DFT results

When hexagonal Nb<sub>2</sub>Fe<sub>3</sub>Cu [P6<sub>3</sub>/mmc] is calculated with r2SCAN, the volume is 13 Å³/atom.